Calculated properties

## ScP₃O₉ [Cc, monoclinic]
r²SCAN results
electrons per atom (filled shells, Sc 3d): 1.1
band centre from the valence band top (filled shells, Sc 3d): -3.34 eV
electrons per atom (filled shells, P 3p): 1.1
band centre from the valence band top (filled shells, P 3p): -5.70 eV
electrons per atom (filled shells, O 2p): 5.0
band centre from the valence band top (filled shells, O 2p): -2.78 eV

## InLuBa₂S₅ [Cmc2₁, orthorhombic]
r²SCAN+rVV10 results
electrons per atom (filled shells, Ba 5p): 6.0
band centre from the valence band top (filled shells, Ba 5p): -11.65 eV
electrons per atom (filled shells, Lu 5d): 1.9
electrons per atom (filled shells, Lu 4f): 14
band centre from the valence band top (filled shells, Lu 4f): -3.62 eV
electrons per atom (filled shells, In 5s): 0.9

## CaMgNiH4 [P213]
r²SCAN results
electrons per atom (filled shells, Ni 3d): 9.1
band centre from the valence band top (filled shells, Ni 3d): -1.35 eV
electrons per atom (filled shells, H 1s): 1.5
band centre from the valence band top (filled shells, H 1s): -4.70 eV

## BaGa4O7 [C2/c]
r²SCAN results
electrons per atom (filled shells, Ba 5p): 5.9
band centre from the valence band top (filled shells, Ba 5p): -10.20 eV
electrons per atom (filled shells, Ga 4s): 0.5
band centre from the valence band top (filled shells, Ga 4s): -5.72 eV
electrons per atom (filled shells, Ga 4p): 0.8
band centre from the valence band top (filled shells, Ga 4p): -3.31 eV

## Al₂Ni₄Y₂La [C2/m, monoclinic]
r²SCAN results
electrons per atom (filled shells, La 5d): 2.3
band centre from the Fermi level (filled shells, La 5d): -2.45 eV
electrons per atom (filled shells, La 4f): 0.2
band centre from the Fermi level (filled shells, La 4f): -1.78 eV
electrons per atom (filled shells, Y 4d): 2.1
band centre from the Fermi level (filled shells, Y 4d): -2.13 eV

## AuRhFe [Cmcm, orthorhombic]
r²SCAN results
electrons per atom (filled shells, Fe 3d): 6.5
band centre from the Fermi level (filled shells, Fe 3d): -3.62 eV
electrons per atom (filled shells, Rh 4d): 8.5
band centre from the Fermi level (filled shells, Rh 4d): -2.43 eV
electrons per atom (filled shells, Au 5d): 9.7
band centre from the Fermi level (filled shells, Au 5d): -4.91 eV

## MgZnTe2 [P-4m2]
r²SCAN+rVV10 results
electrons per atom (filled shells, Zn 3d): 10
band centre from the valence band top (filled shells, Zn 3d): -6.51 eV
electrons per atom (filled shells, Te 5s): 1.9
band centre from the valence band top (filled shells, Te 5s): -10.53 eV
electrons per atom (filled shells, Te 5p): 5.2
band centre from the valence band top (filled shells, Te 5p): -1.87 eV

## MoTlCs₂Cl₆ [Fm3̄m, cubic]
r²SCAN+U+rVV10 results
electrons per atom (filled shells, Cs 5p): 6.0
band centre from the valence band top (filled shells, Cs 5p): -6.94 eV
electrons per atom (filled shells, Tl 6s): 1.9
band centre from the valence band top (filled shells, Tl 6s): -2.84 eV
electrons per atom (filled shells, Tl 6p): 0.9
electrons per atom (filled shells, Mo 4d): 4.5